Task: estimate the PET-OMat-S (machine-learned potential) result for BaRhIrSn2 (I-4m2, #119).
Answer: softest optical mode frequency at q = 0 (negative if unstable) 68.00 cm-1

Task: estimate the EAM (force field) result for Zr5Fe4Co (P4/mmm, #123).
Answer: softest optical mode frequency at q = 0 (negative if unstable) 68.54 cm-1

Task: estimate the MACE-MPA-0 (machine-learned potential) result for Ti2Pd2Ag (P4/mbm, #127).
Answer: softest optical mode frequency at q = 0 (negative if unstable) 55.70 cm-1

Q: What does DFT-PBEsol give for Zr2Ni4GaSb (P-3m1)?
A: The softest optical mode frequency at q = 0 (negative if unstable) is 102.9 cm-1.

Q: What does DFT-PBEsol give for Cs5AgBr4 (I4/mmm, #139)?
A: The softest optical mode frequency at q = 0 (negative if unstable) is 13.81 cm-1, the average high-frequency dielectric constant is 3.192 and the polarization-averaged long-wavelength refractive index is 1.787.

Task: estimate the DFT-PBEsol result for VPd3Cu2 (P4/mmm).
Answer: softest optical mode frequency at q = 0 (negative if unstable) 88.17 cm-1

Task: estimate the DFT-PBEsol result for Sr2Pt4Si3 (I-4m2, #119).
Answer: softest optical mode frequency at q = 0 (negative if unstable) 60.58 cm-1

Task: estimate the PET-OMAD-S (machine-learned potential) result for YPt2GaSi (P4/nmm).
Answer: softest optical mode frequency at q = 0 (negative if unstable) 56.45 cm-1

Task: estimate the MACE-MPA-0+D3(BJ) (machine-learned potential) result for Rb4IrO4 (C2/m, #12).
Answer: softest optical mode frequency at q = 0 (negative if unstable) 72.87 cm-1

Q: What does DFT (LDA) give for Pb3Sn2SeTe4 (I4/mmm, #139)?
A: The softest optical mode frequency at q = 0 (negative if unstable) is -32.15 cm-1.

Task: estimate the PET-OMat-S (machine-learned potential) result for Zr6GaBi2 (P-62m).
Answer: softest optical mode frequency at q = 0 (negative if unstable) 79.49 cm-1

Q: What does DFT-PBEsol give for Cd4ZnS4Te (R3m, #160)?
A: The softest optical mode frequency at q = 0 (negative if unstable) is 21.36 cm-1.